Calculated properties

- h-BN in P63/mmc, O on N's site next to Si on B's site, at the measured lattice, charge -1, spin 1/2, about C1 symmetry, nucleus: B with 3 N at 1.43 to 1.46 Å, 2.69 Å from the atom with the most spin: HSE06 (remark: this charge is never the stable one) nuclear quadrupole coupling constant of ¹¹B 3.71 MHz, quadrupolar asymmetry parameter ηQ 0.10, spin density integrated over the atom's Voronoi cell 0.008 electrons, s contribution to the site's PAW-sphere spin magnetisation 0.002 electrons, p-projected spin magnetization within the atom's PAW sphere 0.004 electrons